Calculated properties

Sn3O4 (Pbam), (100) surface, 10.9 Å film
functional: HSE06
ionization energy: 5.67 eV

In₃Sc₂YN₆ (Pmm2, no. 25), neutral Y-on-In antisite (Y_{In}) (site 1 of 3), vs. pure elements, 24 atoms/cell
functional: LDA
remark: doubtful: it includes the strain energy of another functional's geometry
formation enthalpy: -4.25 eV

2H-TaS₂ (P6₃/mmc, no. 194), Pb-for-Ta substitution (Pb_{Ta}), 1-in-8 replacement
functional: rVV10
ΔE_sub: 4.85 eV

Al₅PSb₄ (R3m, no. 160), (112̄0) surface plane, thickness t = 6.4 Å
functional: PBEsol
specific surface energy: 0.65 J/m2